DFT results

At the LAK on r2SCAN geometries level, an O vacancy holding one H (charge 0; as H on metal; the missing O was bonded to 2 In and 2 Zn; nearest metals Zn at 1.9 Å, In at 2.0 Å, In at 2.5 Å, Zn at 2.8 Å and In at 3.5 Å) in a-InGaZnO4 (cooling rate 270 K/ps) (remark: not checked against measurements; a learned potential made the glass; this form is never the stable one in HSE06) shows an rms width of the whole ESR spectrum from In, Ga and H hyperfine coupling of 477.9 mT, a square root of the second central moment of the full EPR spectrum due to In, Ga and H hyperfine interactions without the nucleus contributing most of 19.1 mT and a spin delocalization (participation ratio, fraction of the ~170-atom cell) of 0.037.